First-principles data

an antipolar Pbca ZrO2 (100) slab in vacuum (6 cation layers) (top and bottom surfaces each with 1 NH3 added per 27 Å², Miller indices of the 10.1 × 5.3 × 5.1 Å cell) was studied in HSE06 on r2SCAN+rVV10 geometries (remark: not checked against measurements; sensitive to the arrangement of H; the k-mesh can miss a band edge), where its average ionization potential of the two surfaces equals 6.17 eV, its mean electron affinity of the two faces equals 0.91 eV and its theoretical band gap (counting any surface states) equals 5.27 eV.

a c-HfO2 (100) slab in vacuum (Fm-3m, 5 cation layers) (adsorbates: none, symmetry: constrained) was studied in HSE06 on r2SCAN+rVV10 geometries (remark: this method missed its lab check; keeps its phase only while its symmetry is held; the k-mesh can miss a band edge), where its ionization energy from the bulk VBM averaged over both surfaces equals 8.81 eV.

Within one-shot HSE06 on r2SCAN+rVV10 orbitals and geometries, a free-standing (001) slab of tetragonal (P42/nmc) Hf0.5Zr0.5O2 with 6 cation layers (orientation given in the axes of a 3.6 × 3.6 × 5.2 Å cell, Hf planes alternating with Zr planes, 2 HF per surface, in-plane cell area 26 Å²) (remark: not checked against measurements; it may have no barrier to the lower form; sensitive to the arrangement of H; only metastable; the k-mesh can miss a band edge) is found to have an average ionization potential of the two surfaces of 8.43 eV, a mean electron affinity of the two faces of 2.57 eV and a theoretical band gap (counting any surface states) of 5.86 eV.

Within one-shot HSE06 on r2SCAN+rVV10 orbitals and geometries, a free-standing (001) film of 4 cation layers cut from anatase (I41/amd) TiO2 (bare) (remark: this method missed its lab check; the k-mesh can miss a band edge) is found to have an ionization energy from the bulk VBM averaged over both surfaces of 7.93 eV.

a free-standing fluorite (Fm-3m) CeO2(110) slab with 3 cation layers (nothing adsorbed on either face) was studied in HSE06 on r2SCAN+rVV10 geometries (remark: not checked against measurements; the k-mesh can miss a band edge), where its average ionization potential of the two surfaces equals 5.29 eV, its mean electron affinity of the two faces equals 2.46 eV and its theoretical band gap (counting any surface states) equals 2.83 eV.